formula  symmetry  case  functional  remark  result
AuPd4In  No. 65  -  LDA (VWN)  -  DOS near EF (about ±0.2 eV) 0.449 states/eV per atom
YMg2La  No. 225  -  GGA-PBEsol  -  DOS near EF (about ±0.2 eV) 1.066 states/eV per atom; average Fermi velocity 2.973 10⁵ m/s
manganese tetraboride (MnB4)  No. 71  +1.5% (001) biaxial strain  r2SCAN meta-GGA  -  DOS near EF (about ±0.2 eV) 0.099 states/eV per atom; spin polarization ratio near the Fermi energy -23.23 %; maximum local spin moment 0.725 μ_B
CoIrGeSi3  No. 160  -  HSE12+SOC  -  DOS near EF (about ±0.2 eV) 0.224 states/eV per atom
Fe2AsTe  No. 194  -  rev-vdW-DF2  -  DOS near EF (about ±0.2 eV) 1.078 states/eV per atom; spin polarization ratio near the Fermi energy -12.80 %; maximum local spin moment 0.895 μ_B
Ge6Si3C  R3m  -1.2% biaxial strain in the (0001) plane  vdW-DF  -  DOS near EF (about ±0.2 eV) 0.052 states/eV per atom
Ti6Ge2Si  No. 189  -  DFT-LDA  -  DOS near EF (about ±0.2 eV) 0.588 states/eV per atom
Ti2TaNi  No. 40  -  GGA-PBEsol  -  DOS near EF (about ±0.2 eV) 0.943 states/eV per atom
RuGaO3  R-3  on the lattice of RuAlO3  GGA-PBEsol  -  DOS near EF (about ±0.2 eV) 0.403 states/eV per atom; spin polarization ratio near the Fermi energy -82.63 %; maximum local spin moment 0.868 μ_B
CaSc2Ni  No. 123  -  AM05  -  DOS near EF (about ±0.2 eV) 1.167 states/eV per atom; average Fermi velocity 2.805 10⁵ m/s
SrPtAu4  P-6m2  -  TM  -  DOS near EF (about ±0.2 eV) 0.264 states/eV per atom
TiSnPtSe6  No. 156  uniaxial strain ε = +1% along [1-100]  rev-vdW-DF2  -  DOS near EF (about ±0.2 eV) 0.258 states/eV per atom; ΔE vs. the undeformed cell 0.702 meV per atom; uniaxial stress σ (positive in tension) 0.973 GPa
Pt7Al  No. 225  uniaxial strain ε = +1% along [111]  HSE06 hybrid DFT  doubtful: the average over energy may be far from the value at the Fermi level itself, and can even change the other way  DOS near EF (about ±0.2 eV) 0.852 states/eV per atom
ZrPtGe2  No. 129  pressurized to 2 GPa  r2SCAN meta-GGA  -  DOS near EF (about ±0.2 eV) 0.461 states/eV per atom
Ag2AuSb4  No. 12  +1% (001) biaxial strain  GGA-PBEsol  -  DOS near EF (about ±0.2 eV) 0.463 states/eV per atom; ΔE vs. the undeformed cell 1.128 meV per atom; average of the two in-plane principal stresses (tension taken as positive) 0.876 GPa
Hf2MoSe3Te3  No. 156  -  r²SCAN+rVV10  -  DOS near EF (about ±0.2 eV) 0.284 states/eV per atom